Simulation summary

gas-phase abstraction Si(CH3)3(N(CH3)2) + H → Si(CH2)(CH3)2(N(CH3)2) + H2
functional: ωB97X-D3(BJ)
activation entropy at 298 K and 1 bar (from separated reactants, doublet path): -96.6 J/(mol K)
zero-point contribution to the activation enthalpy (from separated reactants, doublet path): -5.7 kJ/mol

a-Al2O3 slab with 7.2 surface OH per nm², reaction [C2H5S]* + Mo(CO)6 → [C2H5S]Mo(CO)5* + CO at a full inhibitor layer of ethanethiol (bound by EtSH + OH* → C2H5S* + H2O; 4.5 per nm²), less one molecule per cell,, at a gas pressure of 10 Pa, in a 1.11 nm² simulation cell
functional: transition-state theory on optB88-vdW//r2SCAN+rVV10
remark: not checked against measurements; one patch of a glass that a learned potential made; the slab has a lower form; with estimated vibrations
Arrhenius activation energy of the reaction from the adsorbed state (250 °C): 1.28 eV
log10 of the rate constant of the reaction from the adsorbed state in s⁻¹ (250 °C): 0.3
log10 of the reverse rate constant in s⁻¹ (250 °C): 6.3
log10 of the reaction probability per collision (250 °C): -9.2

gas-phase reaction WCp2H2 + HF → WCpH2F + CpH
functional: transition-state theory on ωB97M-V//PBE0-D3(BJ)
remark: not checked against measurements; the barrier from the reactants' complex may be much higher
log10 of the rate per molecule in s⁻¹ under 100 Pa of the co-reactant (200 °C): -14.4
log10 of the rate per molecule in s⁻¹ under 100 Pa of the co-reactant (300 °C): -11.4
log10 of the rate per molecule in s⁻¹ under 100 Pa of the co-reactant (400 °C): -9.2

HCl adsorption on Si(100)-2×1 with a single Br on each atom of every dimer, molecularly adsorbed at 0.85 per nm²
functional: RPA+rSE@PBEsol//r2SCAN+rVV10
remark: not checked against measurements
adsorption energy (negative if bound): -0.18 eV

nitrogen substituting for oxygen in amorphous indium gallium zinc oxide (In:Ga:Zn = 4:2:3), O site originally coordinated by Zn (2.08 Å) and three In (2.11, 2.18 and 2.21 Å)
functional: HSE06 (relaxed in HSE06)
remark: a learned potential made the glass; not checked against measurements, and a related check on crystals missed; one site in one model
transition level below conduction band (+1/0): 0.85 eV
transition level below conduction band (0/-1): 0.70 eV
transition level above valence band (+1/-1): 1.36 eV
transition level above valence band (+1/0): 1.29 eV
transition level above valence band (0/-1): 1.43 eV

CH3CH(CH3)CH3 on the Al/Sc-terminated (111) surface of Al3Sc
functional: rev-vdW-DF2
remark: this method missed its lab check
adsorption energy (negative if bound): -0.44 eV
formation energy (against CH4(g) and H2(g)): 1.46 eV

bare W(110), reaction HfCp(NMe2)3 → C11H22HfN3* + H* (by C-H scission; HfCp(NMe2)3 = (cyclopentadienyl)tris(dimethylamido)hafnium) at a full inhibitor layer of butanoic acid (bound by nPrCOOH → C4H7O* + O* + ½ H2; 4.0 per nm²), less one molecule per cell,, 1.48 nm² cell, gas at 10 Pa
functional: transition-state theory on optB88-vdW//r2SCAN+rVV10
remark: not checked against measurements; with estimated vibrations
Arrhenius activation energy of the reaction from the adsorbed state (250 °C): 0.78 eV
log10 of the rate constant of the reaction from the adsorbed state in s⁻¹ (250 °C): 5.6
log10 of the reverse rate constant in s⁻¹ (250 °C): 4.7
log10 of the reaction probability per collision (250 °C): -2.5

amorphous In-Ga-Zn-O (In:Ga:Zn = 2:1:1), Zn atom (bonded to 4 O at 1.86 to 2.11 Å), defect-free quenched configuration #3
functional: HSE06 on r2SCAN geometries
remark: such values missed their lab check; a learned potential made the glass; the sign means little, as η is near 1
quadrupole coupling C_Q of ⁶⁷Zn: -27.3 MHz